Simulation summary

When F(O) in baddeleyite-type HfO2 (most stable geometry for each charge state) is calculated with DD-r2SCAN (remark: the supercell may bias an open shell's anisotropy; not checked against measurements), the lowest principal value of the elastic dipole (positive if it expands the crystal) (charge 0) is 0.1 eV, the middle principal value of the elastic dipole (positive if it expands the crystal) (charge 0) is 1.1 eV and the highest principal value of the elastic dipole (positive if it expands the crystal) (charge 0) is 5.9 eV.
When the Si-terminated TiSi(210) slab with Si3H8 adsorbed (bulk axes b < c < a) is calculated with detailed balance with unit sticking on rev-vdW-DF2 (remark: this method missed its lab check on binding energies; an adsorbate has partly split), the log10 of the desorption rate constant in s⁻¹ (200 °C) is -5.5, the log10 of the desorption rate constant in s⁻¹ (300 °C) is -1.2 and the log10 of the desorption rate constant in s⁻¹ (400 °C) is 1.9.
We ran LAK on r2SCAN geometries on an H atom (neighbours Zn at 1.70 Å (which has 3 O), Zn at 1.79 Å (4 O); nearest O at 2.73 and 2.92 Å) at an O vacancy holding one H (charge +1; as H on metal; the missing O was bonded to 4 Zn; nearest metals Zn at 1.9 Å, Zn at 2.1 Å, Zn at 2.4 Å, Zn at 2.8 Å and Zn at 2.9 Å) in non-crystalline In–Ga–Zn oxide with [In]:[Ga]:[Zn] = 1:1:4 (remark: such values missed their lab check, which had only other elements; a learned potential made the glass) and found that its quadrupole coupling C_Q of ²H is 0.039 MHz and its field-gradient asymmetry η is 0.81.
We ran transition-state theory on r2SCAN+rVV10 on ethanol adsorbed on amorphous MoO3 with 4.1 OH per nm² (a model of molybdenum's native oxide) (1.46 nm² cell, gas at 10 Pa) (remark: not checked against measurements; one patch of a glass that a learned potential made) and found that its log10 of the equilibrium fractional coverage by the intact molecule, ignoring reactions (250 °C) is -2.4.
We ran LAK on r2SCAN geometries on an O atom (bonded to 2 In and 2 Ga; 3.90 Å from the defect) at an O vacancy holding one H (charge +1; as H on metal; the missing O was bonded to 3 In; nearest metals In at 2.0 Å, In at 2.2 Å, In at 2.5 Å, Ga at 3.4 Å and In at 3.4 Å) in amorphous In-Ga oxide (In:Ga = 1:1) (remark: such values missed their lab check; a learned potential made the glass) and found that its quadrupole coupling C_Q of ¹⁷O is -2.85 MHz.
We ran r2SCAN+rVV10 on the reaction GeH4(g) → GeH3* + H* (dissociative adsorption; GeH3 goes to the Al rest atom and H to the Al adatom) at an adatom and the nearest rest atom (bare Al and bare Al) on clean (2×2)-reconstructed AlN(0001) with aluminum adatoms (slab model with a 1.00 nm² lateral cell) (remark: this method missed its lab check on barriers; one fragment hasn't reached its own site) and found that its activation barrier (from the adsorbed state) is 0.23 eV, its transition-state energy (relative to the separated reactants) is -0.29 eV and its overall barrier (largest rise from any state to a later one) is 0.23 eV.
When the Sr + Ru system (two neutral atoms in free space) (lowest electronic state found, relative to the separated-atom limit) is calculated with scalar-relativistic LDA (remark: not checked against measurements), the interaction energy (0.8 Å apart) is 498.0 eV, the interaction energy (0.9 Å apart) is 302.3 eV, the interaction energy (1 Å apart) is 182.6 eV, the interaction energy (1.1 Å apart) is 110.7 eV, the interaction energy (1.2 Å apart) is 67.09 eV and the interaction energy (1.3 Å apart) is 40.03 eV.
When gaseous MoO (name: molybdenum monoxide) is calculated with B2GP-PLYP-D3(BJ)//ωB97X-D3(BJ) (remark: the triplet is spin-contaminated, so the true gap may differ much), the electronic energy of the triplet relative to the quintet is 0.27 eV.
When the reaction benzotriazole → C6H5N3* (with its ring open) on clean ruthenium (0001) surface (1.01 nm² of surface per supercell) is calculated with rev-vdW-DF2//r2SCAN+rVV10 (remark: r2SCAN+rVV10 missed its lab check on barriers), the activation barrier (from the adsorbed state) is 0.16 eV and the transition-state energy (relative to the separated reactants) is -2.57 eV.
We ran GGA-PBEsol on randomly placed interstitial B atoms in W (Im-3m) (12.0 per 100 lattice sites) and found that its root-mean-square displacement of the atoms from their lattice sites is 0.24 Å, its largest principal strain against the perfect crystal at equal volume (in any cell, uncertain by up to 2 points) is 1.2 % and its mean number of W neighbors of an interstitial is 6.1.
When the reaction Rh(MeCp)(chd)* + H* → Rh(chd)* + MeCpH* on Rh(111) (MeCpH: 1-methylcyclopentadiene, chd: 1,3-cyclohexadiene) is calculated with rev-vdW-DF2 (remark: the saddle is only one stage's, and another may be higher; DFT didn't follow the whole path; the saddle is mainly another motion than the bond's breaking), the Rh-C distance in the transition state (breaking bond) is 2.20 Å, the C-H distance in the transition state (forming bond) is 1.13 Å, the magnitude of the transition state's imaginary frequency (rigid slab) is 88 cm-1, the net Bader charge on the adsorbate in the transition state is 0.18 e and the zero-point correction to the forward barrier is 0.07 eV.
We ran HISS on tin substituting for gallium near the interface of amorphous Al2O3 on amorphous InGa3Zn2O8 (0.7 Å into the a-InGa3Zn2O8 from interface 1) (remark: one site in one model; one charge is only metastable; the glass itself may hold the carrier; the same calculation in HSE06 missed its lab check) and found that its transition level above valence band of amorphous InGa3Zn2O8 (+1/0) is 4.04 eV.